First-principles data

When Cu solute atom at a CSL interface of Mo(110) and Ti(0001) (one impurity atom per 1.05 nm², near-coincidence match of 15:14 surface cells, in-plane rotation 0.4°, misfit accommodated by straining the titanium 1.4% and -0.6%) is calculated with RPBE (remark: the same calculation in r2SCAN missed its lab check; an idealized interface, with no sites tried inside the Ti; the partner has distorted; may depend strongly on the coverage; the host has moments that may be an artifact), the Rice-Wang change in the work of separation per solute atom (negative if embrittling) (solute on the Ti fracture surface) is 0.21 eV.
When Pb at the Cu(111)/β-Si₃N₄(0001) coincidence interface (areal solute density 1/0.50 nm⁻², commensurate 9:1 surface cells, θ = 0°, ε(Si₃N₄) = -0.3%, -0.3%) is calculated with r2SCAN (remark: this method missed its lab check; an idealized interface, with no sites tried inside the Si3N4; the conductor would break within itself first; the fracture surfaces are metastable; includes a transfer of charge that parted faces wouldn't have), the Rice-Wang change in the work of separation per solute atom (negative if embrittling) (solute on the Si3N4 fracture surface) is -1.67 eV and the change in the work of separation per area (solute on the Si3N4 fracture surface) is -0.54 J/m².
We ran RPBE on Mo at the Cu/TiN coincidence phase boundary with (111) planes facing each other and Ti-terminated TiN (areal solute density 1/0.66 nm⁻², commensurate 4:3 surface cells, θ = 30°, ε(TiN) = -2.4%, -2.4%) (remark: the same calculation in r2SCAN missed its lab check; an idealized interface, with no sites tried inside the TiN; the conductor would break within itself first) and found that its Rice-Wang change in the work of separation per solute atom (negative if embrittling) (solute on the Cu fracture surface) is 0.94 eV.
We ran RPBE on Mg substituting for Ni at the Σ5 (310)[001] symmetric tilt grain boundary in fluorite NiSi2 (one solute atom per 0.92 nm²) (remark: not checked against measurements; may depend strongly on the coverage; the fracture surfaces are metastable; the cut leaves faces that lie above the crystal's plain ones) and found that its Rice-Wang change in the work of separation per solute atom (negative if embrittling) (solute at its most stable site on either fracture surface) is -1.25 eV.
We ran RPBE on V at the bcc Mo Σ11 (332)[11̄0] symmetric tilt boundary (Γ = 1/0.93 atoms/nm²) (remark: only its sign in r2SCAN was checked against measurements) and found that its Rice-Wang change in the work of separation per solute atom (negative if embrittling) (solute at its most stable site on either fracture surface) is -0.17 eV.
We ran RPBE on Ga solute atom at a CSL interface of Mo(110) and Ru(0001) (one impurity atom per 1.05 nm², near-coincidence match of 15:16 surface cells, in-plane rotation 24.7°, misfit accommodated by straining the ruthenium 3% and 0.9%) (remark: the same calculation in r2SCAN missed its lab check; an idealized interface, with no sites tried inside the Ru) and found that its Rice-Wang change in the work of separation per solute atom (negative if embrittling) (solute on the Ru fracture surface) is -0.37 eV.
We ran RPBE on Ag at the coincidence interface of Rh(111) with β-Si3N4(0001) (one solute atom per 1.56 nm², matched at 25:3 surface cells, rotated by 30°, Si3N4 strained by 2% and 2%) (remark: the same calculation in r2SCAN missed its lab check; an idealized interface, with no sites tried inside the Si3N4; the fracture surfaces are metastable) and found that its Rice-Wang change in the work of separation per solute atom (negative if embrittling) (solute on the Rh fracture surface) is -0.09 eV.
When N at the Au Σ11 (113) symmetric tilt GB with [11̄0] tilt axis (fcc) (Γ = 1/0.71 atoms/nm²) is calculated with r2SCAN (remark: only its sign was checked against measurements), the Rice-Wang change in the work of separation per solute atom (negative if embrittling) (solute at its most stable site on either fracture surface) is -0.77 eV and the change in the work of separation per area (solute at its most stable site on either fracture surface) is -0.17 J/m².